Simulation summary

According to r²SCAN, a Mg_{i} center in alpha-silicon nitride (remark: the guest may have taken a host atom's site; this charge state isn't settled) has a shortest Mg–N bond length, q = -1 of 1.92 Å, a shortest Mg–N bond length, q = -2 of 1.94 Å, a shortest Mg–N bond length, q = -3 of 1.94 Å and a shortest Mg–N bond length, q = -4 of 1.97 Å.